Computed values

P-4m2 GaAlAs₂ with 3.4×10²⁰ Si atoms/cm³ occupying 1.56% of the As positions, ordered alloy, periodic array of neutral dopants, at the undoped r2SCAN lattice, no spin-orbit coupling by TASK on r2SCAN geometries (remark: the same calculation in HSE06 missed its lab check) -> theoretical shift in band-gap energy when the undoped host is given as many holes, balanced by a uniform negative background charge 0.007 eV, Drude effective mass of the pure host with as many valence-band holes on a homogeneous negative background 0.465 m_0, unscreened free-carrier plasma energy of the dopant-free host under p-type jellium doping to the same carrier concentration 1.01 eV
ordered Mg₀.₅Zn₀.₅O (Pmc2₁, #26), lead-on-zinc substitution, an ordered alloy, in the growth that favours it most, with chemical potentials relative to the elements of 0 eV for Pb and -0.79 eV for Zn by r2SCAN with HSE06 band edges (remark: the host itself is unstable; the chemical potentials are unsure; an unsure finite-size correction; not checked against measurements) -> charge-state +2 formation energy (E_F at the VB maximum) -1.91 eV